Computed values

DFT (r2SCAN) run on Hf diffusion in bulk hcp Ru (remark: this method missed its lab check) finished: diffusion activation energy Q, including any defect formation = 4.86 eV